Simulation summary

According to r2SCAN+D3(BJ), B on the C site (site 3 of 5) in C5 Hf1 Mo1 Zr3 (R3m, No. 160) (1 out of 15) (remark: doubtful: it includes the strain energy of another functional's geometry) has a substitution energy of 1.38 eV. At the PBEsol level, Gd on the Mo site in scheelite-type SrMoO4 (I4_1/a, No. 88) (1 out of 4) shows a substitution energy of 4.85 eV.